DFT results

Within DFT-PBE, HfSeTe (C2/m) (under uniaxial strain of -1.5% in the [010] direction) is found to have a density of states at the Fermi level of 0.162 states/eV per atom.

Within DFT-PBE, the Au-Ag compound Au7Ag (Pmmm) is found to have a density of states at the Fermi level of 0.283 states/eV per atom.

Within revPBE, MgSiP2 (R-3m) is found to have a density of states at the Fermi level of 0.380 states/eV per atom and a mean Fermi velocity of 8.350 10⁵ m/s.

Within BLYP, the Cu-Ag-Sn compound Cu5AgSn2 (Pmm2) is found to have a density of states at the Fermi level of 0.278 states/eV per atom.

Within DFT-PBE, HfMoP2 (hafnium molybdenum phosphide) (Imm2) (under uniaxial strain of -1.2% in the [100] direction) is found to have a density of states at the Fermi level of 0.161 states/eV per atom, a mean Fermi velocity of 3.174 10⁵ m/s, an energy relative to the unstrained cell of 1.703 meV/atom and a uniaxial stress, positive in tension of -2.644 GPa.

Within DFT-PBE, Cs2CrCl4 (cesium chromium chloride) (I4/mmm) is found to have a density of states at the Fermi level of 0.122 states/eV per atom, a spin polarisation near the Fermi level of 100 % and a largest spin moment on one atom of 3.392 μB.

Al2PBi (R3m) (on the lattice of Al2PSb) was studied in DFT-PBEsol, where its density of states at the Fermi level equals 0.053 states/eV per atom.

Within PBE+D3(BJ), TiMoS2Se2 (P3m1) is found to have a density of states at the Fermi level of 0.202 states/eV per atom.

Within DFT-r2SCAN, rock-salt ZrN (Fm-3m) is found to have a density of states at the Fermi level of 0.333 states/eV per atom, a mean Fermi velocity of 10.31 10⁵ m/s, a shear modulus (Hill average) of 161.5 GPa, a Young's modulus (Hill average) of 402.4 GPa, an elastic constant C11 of 559.8 GPa and an elastic constant C12 of 116.2 GPa. Measurements on it find a shear modulus of 153 GPa (rock salt, average shear modulus), a Young's modulus of 495 GPa (fcc), a C11 of 471 GPa (rock salt) and a C12 of 88 GPa (rock salt).

ZrTiH4 (zirconium titanium hydride) (C2/m) was studied in RPBE, where its density of states at the Fermi level equals 0.301 states/eV per atom.

Sb2O5 (Cmmm) was studied in DFT-PBE, where its density of states at the Fermi level equals 0.077 states/eV per atom.

Ge2Sn3Si3 (R3m) (1.5 GPa) was studied in DFT-PBEsol, where its density of states at the Fermi level equals 0.038 states/eV per atom.